Computed values

Crystal, Case, Theory, Remark, s-orbital spin population in the atom's PAW sphere [electrons], p-projected spin density integrated over the atomic PAW sphere [electrons], d spin density integrated over the atom's PAW sphere [electrons]
non-crystalline InGaZnO4, "In atom (neighbours O at 2.08, 2.10, 2.14, 2.17 and 2.20 Å; nearest metal Ga at 3.04 Å; 5.9 Å from the defect) at an O vacancy holding one H (charge 0; as H on metal; the missing O was bonded to 1 In, 1 Ga and 1 Zn; nearest metals Ga at 1.8 Å, In at 2.0 Å, Zn at 2.5 Å, Zn at 2.8 Å and Ga at 3.6 Å)", LAK on r2SCAN geometries, a learned potential made the glass; it may ionize in a larger cell; this form is never the stable one in HSE06, 0.003, 0.001, 0.000